Calculated properties

Sc₄Fe₂Si₃Ge [Cm] by HSE06 (remark: doubtful: it includes the strain energy of another functional's geometry) → E_mix (ref. FeSc₂Si₂ and FeSc₂Ge₂, both Immm) 60.68 meV/atom